1. inverse perovskite InSc3C: PBE density of states within about 0.4 eV of the Fermi energy 0.311 states/eV per atom, ω_max(Γ) of the simulation cell 516.7 cm^-1
2. Mn (P4132), (001) surface, 7.4 Å film: CHGNet 0.3.0 (machine-learned potential) surface energy γ 2.04 J/m^2